Simulation summary

Ir3PtNi2 in P3m1 by GGA-PBEsol => volume 13 Å³ per atom